First-principles data

| formula | symmetry | functional | bulk modulus [GPa] |
|---|---|---|---|
| Na₂BaSrP₂ | P4̄m2, tetragonal | N12 | 32 |